Q: What does DD-r2SCANH give for tetragonal HgCd₂MgSe₄ (I-42m, No. 121) (+2.4% biaxial strain in the (001) plane, other dimensions held)?
A: The calculated minimum direct band gap is 1.708 eV.